| crystal | system | theory | remark | result |
|---|---|---|---|---|
| α-cristobalite SiO2(101) with 4.9 single silanols per nm² | etch step (*O)3SiF + HF(g) + H2O(g) → (*O)2SiF2 + *OH + H2O(g) (HF breaking the Si-O back bond, with H2O as the proton's relay; biaxially strained by -2%), 1.57 nm² cell | r²SCAN+rVV10 | not checked against measurements | energy of co-adsorption of both molecules prior to reaction (exothermic negative) -1.35 eV; ΣE(isolated products) − ΣE(isolated reactants) 0.21 eV; reaction energy ΔE at the most favourable site found (isolated reactants to isolated products) -0.49 eV; adsorbed product complex energy with respect to the isolated reactants -0.51 eV |
| β-Si3N4(0001) surface with 6.0 OH groups and 6.0 NH groups per nm² | etch step (*N)Si(OH)3 + H2O(g) + H2O(g) → *NH + H2O(g) + Si(OH)4(g) (H2O breaking the last Si-N back bond, with a second H2O as the proton's relay; once the site has reacted with 2 H2O), 1.50 nm² cell | RPBE//r²SCAN+rVV10 | not checked against measurements; the reference surface relaxed to a lower form; the surface is metastable, as it has a lower form | energy of co-adsorption of both molecules prior to reaction (exothermic negative) -0.54 eV; ΣE(isolated products) − ΣE(isolated reactants) -0.74 eV; adsorbed product complex energy with respect to the isolated reactants -0.91 eV; desorption energy E_des of both gas-phase products 0.16 eV |